First-principles data

At the PET-OMat-S (machine-learned potential) level, tetragonal Al3In [I4/mmm] (under biaxial strain of +1% in the (001) plane) shows an energy relative to the unstrained structure of 0.771 meV per atom and an average in-plane stress (tensile positive) of 0.612 GPa. At the PET-OMat-S (machine-learned potential) level, rhombohedral Sc2Ni2SnS [R3m] (under biaxial strain of -1% in the (0001) plane) shows an energy relative to the unstrained structure of 2.123 meV per atom and an average in-plane stress (tensile positive) of -1.968 GPa. At the PET-OMAD-S (machine-learned potential) level, trigonal SiGe [P3m1] (under biaxial strain of +1.2% in the (0001) plane) shows an energy relative to the unstrained structure of 3.184 meV per atom and an average in-plane stress (tensile positive) of 1.964 GPa. According to PET-OMAD-S+D3(BJ) (machine-learned potential), SnSSe [C2/m] (+1% uniaxial strain along [010]) has an energy relative to the unstrained structure of 0.608 meV per atom and a σ_uniaxial (tensile > 0) of 0.870 GPa.